Calculated properties

Crystal, Symmetry, System, Functional, Result
MgO₂Pb, P4mm, -, PBE+D3(BJ), electron band mass 0.55 mₑ
ordered Mo₀.₅W₀.₅S₀.₅Se₁.₅, P3m1, -1.5% axial strain in the [0001] direction, rev-vdW-DF2, length of lattice vector a 3.271 angstrom; lattice parameter c 12.68 angstrom; density ρ 7.754 g/cm³; nearest-neighbor distance averaged over all atoms 2.501 angstrom; shortest Se–X distance (X in the first shell) 2.538 angstrom; longest Se–neighbour distance in the first coordination sphere 2.540 angstrom